Calculated properties

Q: What does HSE06 (partly with r2SCAN force constants) + T-matrix and Boltzmann transport give for the carbon interstitial in diamond-cubic Ge (charge state +1, 1 unpaired electron, free-carrier scattering neglected, defect concentration 1 × 10²⁰ cm⁻³) (remark: the same calculation in r2SCAN missed its lab check on dopants that give free carriers; leaves out scattering by the defect's spin or reorientation; rough, as its electronic state depends on the k-points)?
A: The average inverse phonon lifetime due to defects at 0.5 THz is 0.099 ns⁻¹, the average inverse phonon lifetime due to defects at 1 THz is 2.3 ns⁻¹, the average inverse phonon lifetime due to defects at 1.5 THz is 37 ns⁻¹, the average inverse phonon lifetime due to defects at 2 THz is 82 ns⁻¹, the average inverse phonon lifetime due to defects at 3 THz is 44 ns⁻¹ and the average inverse phonon lifetime due to defects at 4 THz is 39 ns⁻¹.

Task: estimate the ωB97X-D3(BJ) result for gaseous IrH3 (name: iridium trihydride).
Answer: zero-point energy 0.596 eV